Computed values

According to rev-vdW-DF2, Ru(cyclo[C(CH2CH3)CCHCHCH])(EtCp) adsorbed on Ru(10-15) has a minimum Ru-Ru bond length between adsorbate and surface of 2.54 Å, a shortest C–Ru bond length between adsorbate and surface of 2.15 Å, a longest carbon-carbon bond length in the adsorbate of 1.54 Å and a maximum Ru–C bond distance in the adsorbate of 2.23 Å.